{"compound": "Ag2AlGaS4", "space_group": "I-4", "system": "1 + 1 superlattice", "method": "PET-OMAD-S+D3(BJ) (machine-learned potential)", "VRH shear modulus G [GPa]": 14.11, "Young's modulus E in the Hill approximation [GPa]": 39.88, "ω_max(Γ) of the simulation cell [cm-1]": 440.6, "polycrystalline Poisson's ratio ν (Hill average)": 0.413, "longitudinal sound velocity v_l (polycrystalline) [km s⁻¹]": 4.588, "v_t (polycrystal) [km s⁻¹]": 1.764}